Simulation summary

| formula | space group | case | method | result |
|---|---|---|---|---|
| diamond-cubic germanium | - | Hf diffusing interstitially, doubly positive, unpaired electrons: 2 | r²SCAN | 3D migration barrier 1.54 eV |
| θ-aluminum oxide | C2/m | Zr diffusing interstitially, doubly positive | r²SCAN | migration barrier Em in the [0 0 1] direction 1.81 eV; activation barrier for migration along the (1 0 0) plane (upper bound) 2.41 eV; 3D migration energy Em (upper bound) 2.91 eV |
| BN | F-43m | Br migration by the interstitial mechanism, zinc-blende, charge +1 | HSE | 3D migration barrier 5.77 eV |
| zinc-blende ZnS | F4̄3m | diffusion of Zn-site Si via Zn vacancies, net charge 0 | HSE | 3D migration barrier 2.32 eV; maximum E_saddle among steps that move the dopant 2.32 eV |